Calculated properties

With r2SCAN, we obtain for Al replacing Ge (site 9 of 13) in ordered Ge₀.₈₁₂₅Si₀.₁₈₇₅ (R3m) (1 in every 39 substituted) a cell length a of 3.981 Å, a unit-cell parameter c of 77.92 Å, an average distance from the impurity site to the 4 nearest atoms of 2.449 Å and a relative change in volume per atom of 0.190 %.
Calculations on Si replacing Bi in K₂AuBi (Cmcm) (1 in every 8 substituted) with HSE06 yield a cell length a of 10.63 Å, a cell length b of 7.995 Å, a unit-cell parameter c of 6.722 Å, an average distance from the impurity site to the 2 nearest atoms of 2.403 Å and a relative change in volume per atom of -1.432 %.
Calculations on Cu replacing Zn in a sheet of ZnIn₂Se₄ (zinc indium selenide) (1 in every 4 substituted) with r2SCAN yield a cell length a of 4.036 Å, a vertical distance between the top and bottom atoms of 10.07 Å, an average distance from the impurity site to the 3 nearest atoms of 2.373 Å and a ΔA_atom/A_atom of -1.065 %.
Calculations on W replacing Pb in rocksalt lead sulphide (1 in every 16 substituted) with r2SCAN yield a cell length a of 5.931 Å, an average distance from the impurity site to the 6 nearest atoms of 2.576 Å and a relative change in volume per atom of -2.155 %.
With r2SCAN, we obtain for ordered In₀.₇₅Ga₀.₂₅As (P3m1) a cell length a of 4.233 Å, a unit-cell parameter c of 13.97 Å, a volumetric mass density of 5.471 g/cm³, a mean nearest-neighbour (NN) spacing of 2.572 Å and a shortest interatomic contact of 2.467 Å.
Calculations on Pb replacing Co in C15 TiCo₂ (1 in every 16 substituted) with r2SCAN (remark: doubtful: the cells may be in different spin or electronic states, so their differences needn't come from the stated change) yield a cell length a of 6.796 Å, an average distance from the impurity site to the 6 nearest atoms of 2.544 Å and a relative change in volume per atom of 10.24 %.
With PBEsol, we obtain for a (10-10)-oriented slab of Ti₃Ni₃GeSi₂ (~10 Å thick, indexed on the ordered crystal's axes) a cell length a of 3.683 Å, a cell length b of 6.069 Å, a mean nearest-neighbour (NN) spacing of 2.399 Å and a vertical distance between the top and bottom atoms of 9.390 Å.
Calculations on P replacing S in In₂S₂Te (I4₁md) (1 in every 12 substituted) with r2SCAN yield a cell length a of 7.612 Å, a unit-cell parameter c of 11.17 Å, an average distance from the impurity site to the 3 nearest atoms of 2.528 Å and a relative change in volume per atom of 0.418 %.
Calculations on Cd replacing Al (3-fold site) in Ga₂AlN₂As (P3m1) (1 in every 6 substituted) with r2SCAN yield a cell length a of 3.408 Å, a unit-cell parameter c of 17.39 Å, an average distance from the impurity site to the 3 nearest atoms of 2.331 Å and a relative change in volume per atom of 1.784 %.
Calculations on As replacing Se in MgCd₂SSe₂ (Imm2) (1 in every 10 substituted) with HSE06 yield a cell length a of 4.160 Å, a cell length b of 12.78 Å, a unit-cell parameter c of 6.055 Å, an average distance from the impurity site to the 4 nearest atoms of 2.639 Å and a relative change in volume per atom of 0.111 %.
Calculations on Ge₇Si₄C₃ (R3m) with r2SCAN yield a cell length a of 3.639 Å and a unit-cell parameter c of 62.90 Å.
Calculations on TiS₂ (titanium(IV) sulfide) (P6₃mc) with HSE06+D3 yield a cell length a of 3.389 Å, a unit-cell parameter c of 11.87 Å, a volumetric mass density of 3.150 g/cm³, a mean nearest-neighbour (NN) spacing of 2.405 Å and an average interlayer spacing of 5.937 Å. Measurements on TiS2 (P-3m1) find a density of 3.22 g/cm³ (approximate).
With HSE06, we obtain for Na₂TlFeO₄ (P2/m) a cell length a of 5.561 Å, a cell length b of 3.192 Å and a unit-cell parameter c of 5.734 Å.
With r2SCAN, we obtain for Mg substituting for Na in NaAg3HfS4 (P-43m) (1 in 4) a cell length a of 6.072 Å, an average distance from the impurity site to the 4 nearest atoms of 2.588 Å and a relative change in volume per atom of -1.687 %.
Calculations on Ge replacing P in CsTaP₂O₈ (C2/m) (1 in every 6 substituted) with HSE06 yield a cell length a of 8.971 Å, a cell length b of 5.297 Å, a unit-cell parameter c of 8.913 Å, an average distance from the impurity site to the 4 nearest atoms of 1.736 Å and a relative change in volume per atom of 0.992 %.
With r2SCAN, we obtain for In substituting for Pb in PbSi3 (P-4m2) (1 in 8) a cell length a of 4.050 Å, a unit-cell parameter c of 5.901 Å, an average distance from the impurity site to the 4 nearest atoms of 2.564 Å and a relative change in volume per atom of -0.469 %.